Computed values

| formula | functional | aluminum-fluorine distance in the activated complex (bond being broken) [Å] | magnitude of the imaginary vibrational wavenumber at the saddle point, slab kept rigid [1/cm] | net charge on the adsorbate at the saddle point (Bader partitioning) [e] | ZPE(TS) − ZPE(reactant state) [eV] |
|---|---|---|---|---|---|
| Al(C₂H₅)F* → Al(C₂H₅)* + F* step on Al-terminated D0₂₃-ZrAl₃(110) | rev-vdW-DF2 | 3.49 | 59 | -0.95 | -0.02 |